crystal	space group	case	method	remark	result
CuMnHf₂	P4/mmm	-	r2SCAN with spin–orbit coupling	-	magneto-crystalline anisotropy energy density K_MCA 11.9 MJ/m³; magnetic anisotropy energy (MAE) 5.2 meV per magnetic atom; μ₀H_K 90 T; magnetic hardness parameter 11.56; BH_max limit 22 kJ/m³
Rh₅Ni₅Cr₂	C2/m	-	r2SCAN with spin–orbit coupling	-	orbital moment μL of Cr for b-axis magnetisation 0.008 μB; Cr orbital magnetic moment (spin quantization axis along [1 0 0.68]) 0.012 μB
Rh₃EuC	Pm3̄m	-	r2SCAN	-	average Eu Bader charge 1.37 e; average Rh Bader charge -0.19 e; average C Bader charge -0.81 e
FeF4	P21/c	-	r2SCAN with spin–orbit coupling	-	magneto-crystalline anisotropy energy density K_MCA 0.14 MJ/m³
Co₆FeZr₂	C2/m	-	r2SCAN with spin–orbit coupling	-	Zr orbital magnetic moment (spin quantization axis along [−0.64 0 1]) -0.022 μB; Fe orbital magnetic moment (spin quantization axis along [−0.64 0 1]) 0.056 μB; orbital moment μL of Zr for b-axis magnetisation -0.022 μB
IrAsS	Pca21	-	r2SCAN	-	principal component of the electric field gradient at the iridium site -5.34 ×10²¹ V/m²; asymmetry parameter of the electric field gradient at Ir 0.16; absolute value of eQV_zz/h at the iridium nucleus 105 MHz; max. NQR freq. (Ir) 52.9 MHz
OsBa₂N₄	P2₁/m	recoil-free γ-ray resonance absorption by osmium-189	r2SCAN	-	Os quadrupole coupling constant 3.00 mm/s; principal component of the electric field gradient at the osmium site 4.22 ×10²¹ V/m²; asymmetry parameter of the electric field gradient at Os 0.87
Pu₃UNa₄S₈	R3̄m	-	r2SCAN	-	n(S 3p) per atom summed over filled states 4.7; barycentre of the filled part of the S 3p band referenced to the valence band edge Ev -3.50 eV
Al₂NiCr	P4/mmm	-	r2SCAN with spin–orbit coupling	-	magneto-crystalline anisotropy energy density K_MCA -0.23 MJ/m³; magnetic anisotropy energy (MAE) -0.075 meV per magnetic atom
AuHgI₃	P1̄	-	r2SCAN+rVV10	-	principal component of the electric field gradient at the mercury site 19.6 ×10²¹ V/m²; asymmetry parameter of the electric field gradient at Hg 0.88; absolute value of eQV_zz/h at the mercury nucleus 184 MHz; max. NQR freq. (Hg) 103 MHz; principal component of the electric field gradient at the gold site -36.2 ×10²¹ V/m²; asymmetry parameter of the electric field gradient at Au 0.16
Zn2TiO4	Fd-3m	electrons	HSE06 with spin–orbit coupling	-	Seebeck coefficient S at T = 900 K and doping concentration 1e+18 cm⁻³ -879 μV K⁻¹; Seebeck coefficient S at T = 900 K and doping concentration 1e+19 cm⁻³ -681 μV K⁻¹; Seebeck coefficient S at T = 900 K and doping concentration 1e+20 cm⁻³ -482 μV K⁻¹; Seebeck coefficient S at T = 900 K and doping concentration 1e+21 cm⁻³ -284 μV K⁻¹
Ca₃Ge	P2₁/m	-	r2SCAN	-	N_3d(EF) of Ca in states/(eV·Ca atom) 0.053; N_4s(EF) of Ge in states/(eV·Ge atom) 0.004; N_4p(EF) of Ge in states/(eV·Ge atom) 0.022
Ga₆CrLa₂	Fm3̄m	-	r2SCAN with spin–orbit coupling	-	μ_orb of Cr (spins ∥ [1 1 1̄]) -0.017 μB
Cr2C	Pnnm	-	r2SCAN with spin–orbit coupling	-	magneto-crystalline anisotropy energy density K_MCA 0.21 MJ/m³; magnetic anisotropy energy (MAE) 0.021 meV per magnetic atom
Mg2SeS	I-42d	-	r2SCAN	signs depend on the cell's orientation	ionic Pockels tensor component r41^ion -0.68 pm/V; ionic Pockels tensor component r63^ion -0.67 pm/V
Ti2MnAu	P4/mmm	-	r2SCAN with spin–orbit coupling	-	magneto-crystalline anisotropy energy density K_MCA 2.50 MJ/m³; magnetic anisotropy energy (MAE) 1.0 meV per magnetic atom